Compound & Symmetry & Functional & Color coordinate difference a* − b* \\
\hline
Li$_2$AgSn$_2$ & I4$_1$/amd & r²SCAN & 19 \\